According to r2SCAN+rVV10, the ligand transfer F* + SiBr(CH3)3 → Br* + SiF(CH3)3, which hands Br to a top La atom (originally bonded to 9 F) on LaF3(0001) (1.33 nm² cell) has a length of the new Br-La bond in the product of 3.22 Å.